{"formula": "Mo3 Nb2 Ta1", "sg": "P4/mmm, #123", "case": "(110) surface plane, film thickness 4.5 Å", "xc": "LDA", "remark": "doubtful: it includes the strain energy of another functional's geometry", "surface energy [J/m2]": 3.11}
{"formula": "TaMoAs2", "sg": "P-3m1", "case": "(10-10) surface, 8.6 Å film", "xc": "r2SCAN+SOC", "surface energy [J/m2]": 1.49}
{"formula": "V2MoRu3", "sg": "P4/mmm", "case": "(110) surface, 8.2 Å film", "xc": "HSE06", "remark": "doubtful: it includes the strain energy of another functional's geometry", "surface energy [J/m2]": 2.72}
{"formula": "ordered Ga0.5Al0.5P0.5Sb0.5", "sg": "Cm, #8", "case": "(010) surface plane, film thickness 4.1 Å", "xc": "PBEsol", "surface energy [J/m2]": 0.52}
{"formula": "Ir3 Ni1", "sg": "P4/mmm, #123", "case": "(110) surface plane, film thickness 7.6 Å", "xc": "HISS", "remark": "doubtful: it includes the strain energy of another functional's geometry", "surface energy [J/m2]": 3.59}
{"formula": "Cu8 Ni1", "sg": "I4/mmm, #139", "case": "(001) surface plane, film thickness 3.6 Å", "xc": "MEAM (force field)", "surface energy [J/m2]": 1.39}
{"formula": "Cs2 F6 Fe1", "sg": "P-3m1, #164", "case": "(11-20) surface plane, film thickness 9.1 Å", "xc": "r2SCAN", "surface energy [J/m2]": 0.24}
{"formula": "ordered In0.5Al0.5Sb", "sg": "P-4m2, #115", "case": "(100) surface plane, film thickness 20.2 Å", "xc": "PBEsol+D3", "remark": "doubtful: it includes the strain energy of another functional's geometry", "surface energy [J/m2]": 0.69}